Simulation summary

With r²SCAN+rVV10, we obtain for the LaRhO3 (001) [Pnma]/SnO2 (100) [P4_2/mnm] interface a work of separation of 2.77 J/m², a shortest distance across of 1.98 Å and an interface dipole of -2.31 eV.